First-principles data

Q: What does r2SCAN+rVV10 give for a surface Al atom (bonded to 4 O; 2.4 Å below the adsorbate-free surface's top heavy atom) beside intact adsorbed AlCl3 on bare amorphous Al2O3 (coverage 0.90 per nm²) (remark: one small patch, and a learned potential made the glass; partly dissociated, with a bond stretched by over 18%; a bond of the surface opens)?
A: The min. Al-O bond distance is 1.76 Å and the longest Al–O bond length is 1.79 Å.

Q: What does DD-RSH-CAM give for Cl on N's site in Si2ON2 (Cmc21) (remark: a charge may not be stable; the carriers may be the host's own; the host's gap may be too wide)?
A: The trap level E<sub>t</sub> − E<sub>v</sub> (−2/−3) is 8.11 eV and the trap depth E<sub>c</sub> − E<sub>t</sub> (−2/−3) is 0.02 eV.

Task: estimate the TASK on r2SCAN geometries result for InAlP<sub>2</sub> (P-4m2) with a substitutional Si concentration of 6.8×10²⁰/cm³ (6.25% of Al lattice sites) (long-range-ordered alloy, regularly spaced neutral dopants, constrained to the pristine r2SCAN cell, no SO coupling) (remark: not checked against measurements; the sampled k-points may miss some valleys).
Answer: E<sub>F</sub> relative to the CB edge 0.107 eV

Task: estimate the DD-r2SCAN + one-dimensional multiphonon theory with HSE06 coupling result for a platinum dopant on a zinc site (PtZn) in wurtzite ZnO (P6<sub>3</sub>mc, No. 186) (net magnetization 1 μB (q = +1), 0 μB (q = 0)) (remark: the spin is unsure; from an extrapolated curve; such values missed their lab check badly, and real capture can be far faster).
Answer: σ<sub>p</sub> (direct multiphonon, 300 K, q = 0) 1.9e-20 cm²